Compound; Case; Theory; Remark; Result
bare Ru(0001) surface; "reaction HfCp(NMe2)3 → Hf(C5H5)(NMe2)2* + NMe2* (HfCp(NMe2)3 = (cyclopentadienyl)tris(dimethylamido)hafnium) at a full inhibitor layer of butanoic acid (bound by nPrCOOH → C4H7O2* + ½ H2; 6.3 per nm²), less one molecule per cell,, supercell area of 1.57 nm²"; rev-vdW-DF2//r2SCAN+rVV10; "not checked against measurements; from a constrained structure, not a true saddle"; "apparent barrier (transition state vs. separated reactants) 5.74 eV; energy barrier with respect to the adsorbed state 6.25 eV; increase in TS energy caused by the inhibitor, relative to the uninhibited surface, each at its best site 7.52 eV"
bare Cu(111); "reaction AlMe2(OiPr) → AlMe(OiPr)* + Me* (AlMe2(OiPr) = isopropoxodimethylaluminium) at a full inhibitor layer of acetic acid (bound by AcOH → C2H3O2* + ½ H2; 6.7 per nm²), 1.48 nm² cell"; r2SCAN+rVV10; "not checked against measurements; a higher saddle may lie on the way; an unconfirmed saddle; the inhibitors move aside, over an unknown barrier"; "apparent barrier (transition state vs. separated reactants) 0.17 eV; energy barrier with respect to the adsorbed state 0.95 eV; increase in TS energy caused by the inhibitor, relative to the uninhibited surface, each at its best site 1.41 eV"
amorphous Ta2O5 with 4.7 OH per nm²; reaction O-H* + HfCp(OMe)3 → O-Hf(C5H5)(OMe)2* + MeOH (HfCp(OMe)3 = (cyclopentadienyl)trimethoxohafnium), 1.27 nm² cell; optB88-vdW//r2SCAN+rVV10; "r2SCAN+rVV10 missed its lab check on barriers; one patch of a glass that a learned potential made; the slab has a lower form"; apparent barrier (transition state vs. separated reactants) -1.75 eV
bare W(110); "reaction MoCl5 → MoCl4* + Cl* at a full inhibitor layer of p-toluidine (bound by toluidine → C7H8N* + ½ H2; 2.0 per nm²), 1.48 nm² cell"; rev-vdW-DF2//r2SCAN+rVV10; "not checked against measurements; the inhibitors move aside, over an unknown barrier"; "apparent barrier (transition state vs. separated reactants) 0.32 eV; increase in TS energy caused by the inhibitor, relative to the uninhibited surface, each at its best site 6.46 eV; energy of the adsorbed products relative to the separated reactants -1.03 eV"